## Al on Ga's site with added F near the interface of amorphous Al2O3 on amorphous InGaZnO4, 2.2 Å into the amorphous InGaZnO4 from interface 1
hybrid DFT (HSE06) results
remark: one site in one model; includes a wider rearrangement of the stack; not checked against measurements
E_bind (> 0 if bound) relative to interstitial F 6.3 Å into amorphous InGaZnO4, E_F at VBM (a-InGaZnO4): -3.08 eV